{"compound": "OH-terminated amorphous Al2O3 (7.2 OH nm⁻²)", "system": "reaction O-H* + MoCp2H2 → O-MoH2(C5H5)* + CpH (MoCp2H2 = bis(cyclopentadienyl)dihydridomolybdenum) at a full inhibitor layer of bis(dimethylamino)dimethylsilane (bound by SiMe2(NMe2)2 + H* → SiC4H12N* + C2H7N; 1.8 per nm²), less one molecule per cell,, 1.11 nm² supercell", "method": "ωB97M-V//r2SCAN+rVV10", "remark": "not checked against measurements; one patch of a glass that a learned potential made; the slab has a lower form", "transition-state energy (relative to the separated reactants) [eV]": 1.30, "activation barrier (from the adsorbed state) [eV]": 2.54, "shift of the transition-state energy by the inhibitor (inhibited less uninhibited surface, each at its best site) [eV]": 0.37, "reaction energy (from the separated reactants to the adsorbed products) [eV]": 0.54, "reaction energy (from the separated reactants to the separated products) [eV]": 0.86}
{"compound": "the reaction Mo(C6H6)(CO)3* + O* → Mo(cyclo[CCHCHCHCHCH])(CO)3* + OH* on Mo(110)", "method": "harmonic transition-state theory on optB88-vdW//rev-vdW-DF2", "remark": "the same calculation in rev-vdW-DF2 missed its lab check on barriers", "log10 of the forward rate constant in s⁻¹ (200 °C, per site at unit coverages)": -10.6, "log10 of the forward rate constant in s⁻¹ (300 °C, per site at unit coverages)": -6.2, "log10 of the forward rate constant in s⁻¹ (400 °C, per site at unit coverages)": -3.1, "log10 of the backward rate constant in s⁻¹ (300 °C, per site at unit coverages)": 0.3}
{"compound": "the gas-phase reaction ZnH(vinyl) → ZnH + vinyl", "method": "PBE0-D3(BJ)", "Zn-C distance to the leaving ligand in the reactant [Å]": 1.914, "total Wiberg-Mayer bond order to the leaving ligand": 0.48, "relaxed force constant of the bond that breaks [N/m]": 244, "Bader charge on the leaving ligand in the reactant [e]": -0.43, "electronic dissociation energy to unrelaxed fragments [kJ/mol]": 365}
{"compound": "aqueous conversion of [In(HO2)(OH)(H2O)4]⁺ (octahedral, singlet, ligand bound by 1 O, protonated at O) to [In(HO2)(OH)(H2O)3]⁺ (trigonal bipyramidal, singlet, ligand bound by 1 O, protonated at O)", "system": "balanced by liquid water; ligand, in any protonation state: peroxide", "method": "LC-ωPBE-D3(BJ)/SMD//B3LYP-D4 with no outer waters", "remark": "not checked against measurements", "standard Gibbs energy change at 25 °C [kJ/mol]": 11.6}
{"compound": "*NH2NH → *NH2N + *H over Ru(10-15)", "method": "r2SCAN+rVV10//rev-vdW-DF2", "remark": "the same calculation in rev-vdW-DF2 missed its lab check", "activation barrier from the adsorbed reactant [eV]": 1.27}
{"compound": "a-InGaZnO4 (low density, 4.75 g/cc)", "system": "Zn atom (neighbours O at 1.86, 1.88 and 2.02 Å; H at 1.65 Å; nearest metal Ga at 3.06 Å; 1.65 Å from the defect) at interstitial H (charge 0; as H on metal; nearest metals Zn at 1.6 Å, In at 2.1 Å, Zn at 3.2 Å, In at 3.5 Å and Ga at 3.6 Å)", "method": "DFT-r2SCAN", "remark": "a learned potential made the glass; the structure isn't a minimum in HSE06; the isotropic part lacks core polarization; this form is never the stable one in HSE06", "isotropic ⁶⁷Zn hyperfine coupling [MHz]": -78.0, "principal ⁶⁷Zn hyperfine value (smallest in size) [MHz]": -63.0, "principal ⁶⁷Zn hyperfine value (middle in size) [MHz]": -69.0, "principal ⁶⁷Zn hyperfine value (largest in size) [MHz]": -101}
{"compound": "AlN, layered hexagonal, buckling suppressed by constraint, B dopant on 16.7% of cation sites", "system": "epitaxial constraint: wurtzite-phase (0001), biaxial strain -2%, single quasirandom configuration, Al40B8N48", "method": "DFT (LDA)", "remark": "not checked against measurements", "lattice constant a [Å]": 2.942, "lattice constant c [Å]": 5.001}
{"compound": "Ga silicate Si-O scission by F⁻(aq) (cluster model Si(OH)3-OGa(OH)2(H2O))", "system": "with 3 extra explicit water molecules and 1 M etchant, via an associative route", "method": "ωB97M-V/SMD//B3LYP-D4", "remark": "this method missed its lab check; includes the metal's uptake of water; the metal may hold too few waters; forms with a further bridge, which can be much lower, were left out", "electronic energy of the reactant complex relative to the separated reactants [kJ/mol]": -98.9, "electronic energy of the first transition state relative to the separated reactants (Si-F forms) [kJ/mol]": -24.1, "electronic energy of the intermediate relative to the separated reactants (adduct) [kJ/mol]": -91.1, "electronic energy of the second transition state relative to the separated reactants (Si-O breaks) [kJ/mol]": -76.4, "electronic energy of the product complex relative to the separated reactants [kJ/mol]": -89.6}